{"formula": "Ba2Sb2O5", "sg": "P2_1/c", "xc": "SevenNet-l3i5 (machine-learned potential)", "volume [Å³ per atom]": 19.0}